Formula  Space group  System  Method  Remark  E$_{surf}$ [J m-2]
rhombohedral PdNiF$_6$  #148  (10$\bar{1}$0) face, 4.3 Å slab  r²SCAN  -  0.79
ScCo  Pm-3m  (110) surface, 8.7 Å film  DFT-LDA  doubtful: it includes the strain energy of another functional's geometry  2.07
Ti3Co2Cu3  P-62m  (10-10) surface, 11.2 Å film  r²SCAN  -  2.69
hexagonal BaZnGa  #194  (11$\bar{2}$0) face, 8.7 Å slab  r²SCAN  -  0.72
orthorhombic YCo$_2$AlC  #63  (100) face, 7.6 Å slab  HSE12s  doubtful: it includes the strain energy of another functional's geometry  2.24
monoclinic Nb$_2$WMo$_8$  #12  (001) face, 6.8 Å slab  PET-MAD-S 1.6 (machine-learned potential)  -  3.11
trigonal GaB$_3$N$_3$P  #156  (11$\bar{2}$0) face, 5.8 Å slab  r²SCAN  -  -0.84
monoclinic Rb$_2$AgCl$_7$  #12  (010) face, 13.7 Å slab  PET-OMAD-S (machine-learned potential)  -  0.10
Co3Zn  P-6m2  (11-20) surface, 7.5 Å film  r²SCAN  -  2.01
tetragonal CaLa$_2$O$_2$  #139  (101) face, 12.0 Å slab  MACE-MPA-0 (machine-learned potential)  -  0.49
tetragonal WPd$_5$Cu$_4$  #123  (110) face, 3.9 Å slab  HSE  doubtful: it includes the strain energy of another functional's geometry  1.67
hexagonal YTaN$_2$  #194  (11$\bar{2}$0) face, 4.7 Å slab  HSE  doubtful: it includes the strain energy of another functional's geometry  2.39
tetragonal SrLa$_4$Se$_5$  #139  (100) face, 8.5 Å slab  r²SCAN  -  0.94
CaNi4Si6  I-42m  (001) surface, 12.6 Å film  MS-PBEl  doubtful: it includes the strain energy of another functional's geometry  1.01
Mn4GaAl5  C2/m  (100) surface, 11.8 Å film  r2SCAN+rVV10  -  1.90
Mn5Ir  P-62m  (10-10) surface, 7.6 Å film  OFR2  doubtful: it includes the strain energy of another functional's geometry  3.38